Simulation summary

Task: estimate the SCAN result for ScAg4Al (space group F-43m) (using the ScCu4Al cell parameters).
Answer: density of states within about 0.2 eV of the Fermi level 0.193 states/eV per atom